First-principles data

At the r2SCAN-L level, Pd2Ir5W in Fmmm, #69 (in the unit cell of WPt5Pd2) shows a near-Fermi-level density of states (DOS, window half-width ≈ 0.2 eV) of 0.930 states/eV per atom.